Calculated properties

| crystal | symmetry | system | method | remark | result |
|---|---|---|---|---|---|
| Ru(0001) with a quarter monolayer of atomic oxygen adsorbed at hcp hollows in a (2×2) arrangement | - | surface Ru atom (bonded to H and 9 Ru; 1.2 Å below the adsorbate-free surface's top heavy atom) beside intact adsorbed 2,2,6,6-tetramethyl-3,5-heptanedione (enol), surface concentration Γ = 0.57 nm⁻² | PBEsol ΔSCF on r²SCAN+rVV10 geometries | its lab check passed, but had no case like this | Ru 3d5/2 core-level binding energy relative to E_F (calibrated against one experimental peak) 279.57 eV; XPS chemical shift of Ru 3d5/2 from the substrate component -0.42 eV |
| a free-standing (010) film of 6 cation layers cut from polar orthorhombic (Pca21) HfO2 | - | polar axis c, 2×1 cell, bare, doped with 2 Gd for Hf and 1 O vacancy per 53 Å² cell, dopants in the outermost cation layer at the face with the higher vacuum level before doping | r²SCAN on r²SCAN+rVV10 geometries | not checked against measurements | solution energy E_sol referenced to C-type Gd₂O₃ and monoclinic HfO₂ -0.181 eV per Gd; vacuum-level step of the doped film minus that of the undoped film (each as the originally higher-level face minus the other) -1.90 eV |
| beta-Si₃N₄ | - | substitutional Pt impurity at the Si site, charge -2, atom: Pt with 4 N at 1.92 to 2.34 Å and 1 Si at 2.42 Å, part of the defect | r2SCAN meta-GGA | the ground state's spin is unsure | ground-state partial charge on platinum from Bader analysis 0.43 e |
| transition structure for formation of RhCl(CO)₂ and Si(CH₂CHCH₂)(CH₃)₃ via gas-phase ligand exchange of Rh(CH₂CHCH₂)(CO)₂ with SiCl(CH₃)₃ | - | step 1 of 2 on the singlet surface | ωB97X-D3(BJ) | - | Si–C distance (bond formed in the reaction) 3.50 Å; Mayer bond order for the silicon–carbon bond established in the course of the reaction 0.03 |
| amorphous oxide with a metal composition of In:Ga:Zn = 2:3:1 | - | O atom (neighbours Ga at 1.84 Å (which has 5 O), Ga at 1.87 Å (4 O)), quenched structure 5, no defects, broadening of 1 eV, energy axis shifted so the ZnO peak matches experiment | r²SCAN with a full core hole | such values missed their lab check; a learned potential made the glass | X-ray absorption onset E_onset at the O K edge (0.25 Mb criterion) 531.96 eV; O K-edge XAS intensity-weighted average energy (IWAE, 528–548 eV) 538.34 eV; O K-edge NEXAFS peak position (1st of 3) 534.3 eV; O K-edge XAS peak position (peak 2 of 3) 542.2 eV; energy of the 3rd of 3 absorption maxima at the oxygen K edge 544.4 eV |
| C_i near the SiO₂/4H-SiC(11-20) interface | - | d = 6.3 Å into 4H-SiC (interface 2), q = +2: 1 C + 2 Si bonded, q = -2: 1 C + 3 Si bonded | HSE06 hybrid DFT | one site in one model; this method missed its lab check | C-13 Fermi contact hyperfine constant A_iso of the most spin-polarized atom, charge state 0 18.2 MHz |
| ZnSe | F-43m | in tension along [110], other stresses relaxed | DFT (PBEsol) | - | true tensile stress at 30% strain 9.31 GPa |
| a Ge dangling bond (backed by three Ge) near the interface of GeO2 on Ge(001) | - | 0.9 Å into the Ge from interface 1, total charge 0, reaction: Ge-F + H2O → Ge-OH + HF | r²SCAN + harmonic transition-state theory | one path at one site in one model; HSE06 and r2SCAN have different tops; only H's modes are counted, with one too many at the saddle; no tunnelling; not checked against measurements | k_H/k_D for the forward reaction at 125 °C 2.5; k_H/k_D for the forward reaction at 400 °C 1.6; reverse H/D kinetic isotope effect at 125 °C 1.8; reverse H/D kinetic isotope effect at 400 °C 1.4 |
| amorphous oxide with a metal composition of In:Ga:Zn = 1:3:6 | - | Zn atom (neighbours O at 1.94, 1.98 and 1.98 Å; H at 1.62 Å; nearest metal Zn at 2.78 Å; 1.62 Å from the defect) at an O vacancy holding one H (charge -1; as H on metal; the missing O was bonded to 1 Ga and 3 Zn; nearest metals Zn at 1.7 Å, Ga at 1.8 Å, Zn at 2.1 Å, Zn at 2.1 Å and Ga at 3.4 Å) | LAK on r²SCAN geometries | such values missed their lab check; a learned potential made the glass; it may ionize in a larger cell; metals trap two of the electrons, and in HSE06 such forms are almost never as stable as charge +1 | C_Q (e²qQ/h) of ⁶⁷Zn 13.8 MHz; quadrupolar asymmetry parameter η_Q 0.33 |
| polar Pca2_1 Hf₀.₅Zr₀.₅O₂(001) slab between two RuAl(110) electrodes held at the same potential | - | 8 cation planes thick, ordered alloy, CsCl-type RuAl strained to fit the film, abrupt single-domain model, polarization counted from cubic fluorite, with 1/2 O removed and 1/2 F added for each outermost cation at its top interface, polarized away from the top interface | spin-polarized r²SCAN+rVV10 on geometries relaxed without spin | not checked against measurements; includes any change in the interface's reconstruction | energy change from the stoichiometric interface (relative to O2 and F2 at 0 K, uncorrected) 0.17 eV per O replaced |
| the reaction CHCHCCHCHC* → CHCCHCHC* + CH* on Pt(111) | - | - | r²SCAN+rVV10//rev-vdW-DF2 | the same calculation in rev-vdW-DF2 missed its lab check | activation energy (E_a) relative to the adsorbed reactant state 0.95 eV |
| (0001) surface of α-Al₂O₃, hydroxylated with 15.3 bridging OH per nm² | - | reaction O-GaEt2* + H2O → O-GaEt(OH)* + C2H6 (co-reactant's ligand exchange; following O-H* + GaEt3 → O-GaEt2* + C2H6; the grafted Ga is bonded to one O and one OH of the surface), computational cell spanning 1.37 nm^2 | r²SCAN+rVV10 | - | vacuum-referenced highest occupied level of the unreacted slab -5.13 eV; E_LUMO − E_vac of the slab before reaction -0.92 eV; outward dipole moment of the cell at the transition state relative to the unreacted surface -0.07 e Å |
| aqueous-phase reaction of H₂O₂ with the aluminum silicate model cluster Al(OH)₂(H₂O)–OSi(OH)₃ that breaks the Al–O bond but preserves the O–O bond | - | 3 added explicit waters, c(etchant) = 1 mol/L, via initial addition of the new group to the metal | B3LYP-D4/C-PCM | this method missed its lab check; the metal has fewer neighbors than in many solids, so may react far more easily than its film; the metal may hold too few waters; ωB97M-V's barriers on metals are below measured ones; forms with a further bridge, which can be much lower, were left out | free energy rise between the two structures that determine the ωB97M-V barrier (25 °C) 59.2 kJ/mol |
| gaseous Be(OH)2 | - | name: dihydroxoberyllium | binary-encounter-Bethe (BEB) theory on G0W0 levels//ωB97X-D3(BJ) | not checked against measurements | total electron-impact ionization cross section at 200 eV 4.77 Å²; total electron-impact ionization cross section at 500 eV 2.95 Å²; total electron-impact ionization cross section at 1000 eV 1.83 Å² |
| clean GaN(10-10) surface | - | Cl atom (bonded to Ga of the surface) of reacted HCl (split into Cl (on Ga) and H (on N)), surface concentration Γ = 1.01 nm⁻² | HSE06 ΔSCF on r²SCAN+rVV10 geometries | its lab check passed, but had no case like this; other products may be lower | Cl 2p3/2 binding energy (referenced to the vacuum level of the adsorbate-free surface, calibrated to one measured line) 203.31 eV |
| SnO₂ | No. 136 | rutile type, tensile loading in the [001] direction, transverse and shear stresses relaxed | r2SCAN meta-GGA | past the first instability in r2SCAN | strain energy at 22.5% tensile strain 361.5 meV per atom; strain energy at 25% tensile strain 420.2 meV per atom; strain energy at 27.5% tensile strain 479.0 meV per atom; strain energy at 30% tensile strain 537.5 meV per atom; strain energy at 32.5% tensile strain 595.1 meV per atom; strain energy at 35% tensile strain 651.5 meV per atom |